First-principles data

amorphous phase of In-Ga-Zn-O with 1:2:1 cation stoichiometry, O atom (bonded to 1 In, 2 Ga and 1 Zn; 2.62 Å from the defect) at an O vacancy holding two H (charge +2; as one H on metal and a hydroxyl; the missing O was bonded to 2 In, 1 Ga and 1 Zn; nearest metals Zn at 2.0 Å, Ga at 2.1 Å, In at 2.5 Å, In at 2.9 Å and Ga at 3.2 Å) / r2SCAN (remark: not checked against measurements; a learned potential made the glass; without the cell's charged background, about 0.2 eV higher per unit of positive charge; with the core hole its sign may differ) / initial-state ΔBE(O 1s) vs. the O mean in the defect-free film: 0.50 eV / ΔEB(O 1s, initial state) with respect to the same site in the defect-free cell: -0.14 eV
aqueous cleavage of the Si-N bond of Si(OPO(OH)2)(OH)2-NHSiH3 (a cluster model of nitride in phosphoric acid) by HF with H3O⁺, reactants plus 3 explicit H2O, preformed etchant complex conc. 1 M, associative mechanism / r2SCAN-D4/SMD//B3LYP-D4 (remark: this method missed its lab check) / ΔG of the reactant complex vs. separated reactants (25 °C): -5.9 kJ/mol / relative Gibbs energy of TS1 (Si-F bond forming and H transfer, 25 °C, separated reactants taken as zero): 0.0 kJ/mol / G(adduct intermediate) − G(separated reactants) at 25 °C: -46.7 kJ/mol / ΔG_TS2 relative to the free reactants (Si-N breaking, T = 25 °C): -31.7 kJ/mol / product-complex free energy at 25 °C, referenced to the free reactants: -92.8 kJ/mol
β-Si3N4(0001) (6.0 OH/nm², 6.0 NH/nm²), ordered monolayer of the aminosilane C16H21NSi (O-H* + R-SiMe2(NMe2) → O-SiMe2R* + HNMe2, R = biphenyl-4-yl), molecular coverage 2 nm⁻², 1 per periodic cell / rev-vdW-DF2 (remark: not checked against measurements) / monolayer formation energy per molecule from the uncoated substrate and the vapor (negative values favorable): -1.34 eV / area-normalized reaction energy with respect to the uncoated substrate and the vapor (negative values favorable): -2.7 eV/nm²
otherwise H-covered Ge(001)-2×1, reaction SiH3* + H* → SiH2* + H2(g) (elimination from an adsorbed fragment; the group's H leaves with the other site's H) at neighbouring atoms of two dimers in one row (Ge-SiH3 and Ge-H), 2.56 nm² cell / RPBE//r2SCAN+rVV10 (remark: not checked against measurements; the path's product lies well above the lowest) / reaction energy ΔEr to the isolated products: 1.84 eV / ΔE_rxn (adsorbed products, before desorption): 1.90 eV / E_des (product): -0.06 eV
InGaZnO4 (amorphous, low density, 5.24 g/cm³), Zn atom (with a share of the trapped electrons; neighbours O at 1.99, 2.03 and 2.12 Å; nearest metal Ga at 2.46 Å; 4.63 Å from the defect) at interstitial H (charge -1; as a hydroxyl; nearest metals In at 2.6 Å, In at 2.6 Å, Ga at 2.7 Å, Ga at 2.8 Å and In at 2.8 Å) / HSE06 ΔSCF on r2SCAN geometries (remark: not checked against measurements; a learned potential made the glass; metals trap two of the electrons, and in HSE06 such forms are almost never as stable as charge +1; without the cell's charged background, about 0.2 eV higher per unit of positive charge) / Zn 2p core-level shift (CLS) from the mean Zn binding energy in the pristine film: -0.09 eV
gas-phase dipolar dissociation e⁻ + OF → O⁺ + F⁻ + e⁻ / r2SCAN-D4//ωB97X-D3(BJ) (remark: not checked against measurements) / thermodynamic energy threshold E_thr at 0 K: 12.85 eV
bond cleavage in Mo(NH2)I* yielding Mo(NH)I* and H* on the Mo/N-terminated (001) facet of β-phase Mo2N / harmonic transition-state theory on rev-vdW-DF2 (remark: this method missed its lab check on barriers; the program warned about an electronic state) / log10 of the forward rate coefficient in s⁻¹ at 200 °C: 2.6 / log10 of the forward rate coefficient in s⁻¹ at 300 °C: 4.5 / log10 of the forward rate coefficient in s⁻¹ at 400 °C: 5.8 / log10 of the reverse reaction rate per site in s⁻¹ at unit coverages and 300 °C: 1.8
bare Mo(110), reaction OctSH → C8H17S* + H* (by C-H scission; OctSH = 1-octanethiol), 1.54 nm² cell, gas at 10 Pa / transition-state theory on optB88-vdW//r2SCAN+rVV10 (remark: r2SCAN+rVV10 missed its lab check on sticking probabilities; assumes that the H is carried off; with estimated vibrations) / log10(net TOF / s⁻¹) at 150 °C, without competing reactions: 3.1 / log10(net TOF / s⁻¹) at 250 °C, without competing reactions: 4.2 / log10(net TOF / s⁻¹) at 350 °C, without competing reactions: 4.2 / log10(net TOF / s⁻¹) at 450 °C, without competing reactions: 4.2